Calculated properties

low-density non-crystalline InGaZnO4 (mass density 4.75 g/cm³), O atom (bonded to 2 In and 1 Ga; 3.86 Å from the defect) at an O vacancy (charge +2; the missing O was bonded to 2 In and 1 Ga; nearest metals Ga at 2.1 Å, In at 2.3 Å, In at 3.2 Å, In at 3.2 Å and Zn at 4.0 Å); r2SCAN (remark: such values missed their lab check; a learned potential made the glass; includes a lasting rearrangement of the glass); ¹⁷O QCC (C_Q): 3.85 MHz; asymmetry parameter η of the electric field gradient tensor: 0.56
α-Al2O3 [R-3c], C on Al's site next to Y on Al's site, charge +2, C1 symmetry, local vibrational mode: the 3rd highest of 3, mostly of atoms other than the defect's C; RPBE at r2SCAN's lattice (remark: its lab check passed, but had no case like this); harm. freq.: 1039 cm⁻¹
monoclinic HfO2, complex of Mg replacing Hf and S replacing O, in its lowest form at each charge; HSE06 (remark: not checked against measurements); defect relaxation volume for q = 0: 7.6 Å^3; biaxial strain coefficient of the formation energy, (001) plane, tensile strain positive, charge state q = 0: -164 meV/%; strain coefficient of the formation energy for uniaxial stress along [100], tension positive, charge state q = 0: -142 meV/%
amorphous In-Ga oxide (In:Ga = 1:5), O atom (bonded to 1 In and 3 Ga at 1.87 to 2.65 Å), defect-free, quenched sample 3; LAK on r2SCAN geometries (remark: such values missed their lab check; a learned potential made the glass); ¹⁷O QCC (C_Q): 2.76 MHz
elementary step HCHO* → CH2* + O* on CH3-covered Ru(0001) with 5.9 preadsorbed CH3 per nm², 1.02 nm² cell; rev-vdW-DF2; length of the breaking C-O bond in the transition state: 2.02 Å; magnitude of the TS imaginary frequency with the slab atoms held fixed: 446 cm⁻¹; Q_ads^TS (Bader, net): -0.90 e; E_ZPE(TS) − E_ZPE(IS): -0.09 eV
short-circuited metal-ferroelectric-metal capacitor with (001)-oriented Pca21 Hf0.5Zr0.5O2 and RuAl(110) electrodes, 8 cation planes thick, ordered alloy, CsCl-type RuAl strained to fit the film, abrupt single-domain model, polarization counted from cubic fluorite, with 1/2 O removed for each outermost cation at its top interface, polarized toward the top interface; r2SCAN+rVV10 (remark: not checked against measurements); zero-field P_z of the mid-film structure (cubic fluorite reference): 54.7 μC cm⁻²; electric displacement D at the film center: 54.6 μC cm⁻²; relative change in out-of-plane lattice spacing from bulk to film center at the same in-plane lattice: -0.2 %; bulk value of the average out-of-plane cation–anion polar shift: 0.29 Å
α-cristobalite SiO2(101) with 4.9 OCH3 per nm², etch step (*O)3Si(OCH3) + H2O(g) → (*O)2Si(OCH3)(OH) + *OH (H2O breaking the Si-O back bond), 1.63 nm² cell; HSE06-D3(BJ)//r2SCAN+rVV10 with a CCSD(T) cluster correction (remark: not checked against measurements); adsorption energy E_ads before reaction (negative = exothermic): -0.37 eV; ΔE (separated reactants → product): 0.38 eV
wurtzite InN [P63mc], Ta replacing In, charge +2, no free-carrier scattering, averaged over directions; HSE06 (partly with r2SCAN force constants) + T-matrix and Boltzmann transport (remark: the same calculation in r2SCAN missed its lab check on dopants that give free carriers; the defect's scattering is probably a little low; from a small supercell, whose images affect the defect strongly); phononic thermal conductivity at 300 K with 1 × 10¹⁷ defects per cubic centimeter: 132 W/m-K; lattice thermal conductivity (LTC) with 1 × 10^18 defects/cm^3 at T = 300 K: 131 W/m-K; lattice heat conductivity for 1 × 10¹⁹ defects per cubic centimeter at 300 K: 119 W/m-K; phononic thermal conductivity at 300 K with 1 × 10²⁰ defects per cubic centimeter: 76.1 W/m-K; κ_lat(300 K) at a defect concentration of 1×10²¹ cm⁻³: 30.1 W/m-K
free-standing (-111) slab of monoclinic (P21/c) HfO2 with 6 cation layers, with 2 H2O taken up on each face, doped with 1 La for Hf and 1 interstitial H per 44 Å² cell, dopants in the outermost cation layer; r2SCAN on r2SCAN+rVV10 geometries (remark: the same calculation in r2SCAN+rVV10 missed its lab check); segregation energy E_seg relative to the centre of the film (negative if favourable): -1.746 eV per La
Ir [Fm-3m], ledge along [1-12] on the (110)-oriented surface, unreconstructed, one layer high, from the vicinal (5 3 -1) surface with terraces 4.4 Å wide, for the Ir atom with 11 neighbours within 3.25 Å; PBEsol; displacement u_⊥ from the bulk lattice site (normal to the vicinal plane, positive outwards): 0.02 Å; mean bond-length relaxation (d − d_bulk)/d_bulk: -0.5 %; mean energy of the filled d states (E_F set to zero): -3.67 eV
gas-phase dissociation Mg(OiPr)2 → Mg(OiPr) + OiPr; r2SCAN-D4//ωB97X-D3(BJ) (remark: not checked against measurements); energy required to break the bond at T = 0 K: 3.82 eV
amorphous 2:1:1 indium-gallium-zinc oxide, O atom (bonded to 3 In; 3.47 Å from the defect) at an O vacancy with one H 2.6 Å away (charge -1; as H on metal; the missing O was bonded to 2 In and 2 Zn; the metals nearest to the vacant site are Zn at 1.6 Å, In at 1.9 Å, In at 2.1 Å, Zn at 2.5 Å and Zn at 3.5 Å); LAK on r2SCAN geometries (remark: such values missed their lab check; a learned potential made the glass; metals trap two of the electrons, and in HSE06 such forms are almost never as stable as charge +1); ¹⁷O QCC (C_Q): 4.15 MHz
hydroxylated monoclinic ZrO2(-111) surface (4.5 bridging OH/nm²), Si atom (bonded to 3 H and N, and to 2 O of the surface) of intact adsorbed trisilylamine, coverage 0.75 per nm²; PBEsol ΔSCF on r2SCAN+rVV10 geometries (remark: not checked against measurements); Si 2p3/2 core-level shift (CLS) referenced to Si coordinated by 3 H and N in gas-phase SiH3(NSi2H6): -1.66 eV
elementary step CH3OH* → CH3* + OH* over Rh(211) in the presence of 9.4 preadsorbed CO species per nm², 1.07 nm² cell; rev-vdW-DF2; length of the breaking C-O bond in the transition state: 2.04 Å; magnitude of the TS imaginary frequency with the slab atoms held fixed: 493 cm⁻¹; Q_ads^TS (Bader, net): 0.04 e; E_ZPE(TS) − E_ZPE(IS): -0.11 eV
TiN [Fm-3m], C trapped at a vacancy of Ti; r2SCAN+rVV10 on rescaled r2SCAN geometries (remark: not checked against measurements); log₁₀(N_vac/N_host) for a trapped C fraction of 0.5 at T = 100 °C: -16.9; log₁₀(N_vac/N_host) for a trapped C fraction of 0.5 at T = 400 °C: -9.3; log₁₀(N_vac/N_host) for a trapped C fraction of 0.5 at T = 800 °C: -5.8
alpha-GaN, complex of In replacing Ga and Sn replacing Ga, charge +1, atom: N with 2 Ga at 1.94 to 1.95 Å, 1 Sn at 2.04 Å and 1 In at 2.13 Å, 2.0 Å from the defect; PBEsol ΔSCF on r2SCAN geometries (remark: such values missed their lab check); N 1s BE shift vs. pristine crystal: 0.55 eV
Ni [Fm-3m], in shear on (111) along [1-10], other stresses relaxed; r2SCAN; true (Cauchy) shear stress when sheared by 15.8%: 7.20 GPa; true (Cauchy) shear stress when sheared by 17.5%: 6.72 GPa
amorphous 2:1:3 indium-gallium-zinc oxide, O atom (bonded to 1 In, 1 Ga and 2 Zn; to 1 In, 1 Ga and 1 Zn without the defect; 2.81 Å from the defect) at an O vacancy holding one H (charge -1; as H on metal; the missing O was bonded to 2 In, 1 Ga and 1 Zn; nearest metals In at 1.8 Å, In at 2.2 Å, Ga at 2.4 Å, Zn at 2.8 Å and Zn at 3.4 Å); r2SCAN (remark: such values missed their lab check; a learned potential made the glass; it may ionize in a larger cell; metals trap two of the electrons, and in HSE06 such forms are almost never as stable as charge +1; includes a lasting rearrangement of the glass); ¹⁷O QCC (C_Q): 4.02 MHz; asymmetry parameter η of the electric field gradient tensor: 0.38
the gas-phase insertion SnCl2 + SiCl2 → Sn(SiCl3)Cl; r2SCAN-D4//ωB97X-D3(BJ); Δ_rH(298 K): -116.1 kJ/mol
In at an Zr site in a-ZrB2, mean over sites; PBEsol on r2SCAN geometries (remark: not checked against measurements; a learned potential made the glass); substitutional energy with respect to bulk indium and bulk zirconium: 3.27 eV
amorphous In-Zn oxide (In:Zn = 2:1), O atom (bonded to 3 In and 1 Zn; 3.96 Å from the defect) at two interstitial H from a split H2 (charge 0; as one H on metal and a hydroxyl; the metals nearest to either H are Zn at 1.6 Å, Zn at 2.4 Å, In at 2.5 Å, Zn at 2.6 Å and In at 2.7 Å); r2SCAN (remark: such values missed their lab check; a learned potential made the glass); ¹⁷O QCC (C_Q): -2.17 MHz; asymmetry parameter η of the electric field gradient tensor: 0.88
GaN (10-10) surface, otherwise clean, reaction NH3(g) + CH3* → NH2* + CH4(g) (exchange with a surface group; the molecule's H atom bonds to the surface group's C atom, and the rest of the molecule stays on the surface) at a surface In atom next to N, a neighbouring N bears H, 1.32 nm² cell; r2SCAN+rVV10 (remark: not checked against measurements); surface reaction barrier from the adsorbed reactant, E_act: 1.57 eV; transition state energy with respect to the isolated reactants: -0.07 eV; reverse activation energy from the adsorbed products: 0.92 eV
substitutional nitrogen (N_O) near the interface in an amorphous Al2O3-on-In3GaZn2O8 stack, both layers amorphous, 0.1 Å into the amorphous In3GaZn2O8 from interface 1, at a site bonded to 1 Al + 1 Ga + 1 In; r2SCAN (remark: one site in one model; includes a wider rearrangement of the stack; not converged with the cell's size; its depth differs with its charge; the same calculation in HSE06 missed its lab check); effective U for charge state +1: -0.88 eV
cyclic surface species cyclo[C(CCH2)CCHCHCH] on the mixed cobalt/silicon-terminated CoSi2(110) face; RPBE//rev-vdW-DF2 (remark: the same calculation in rev-vdW-DF2 missed its lab check); energy of formation from CH4(g) and H2(g): 9.55 eV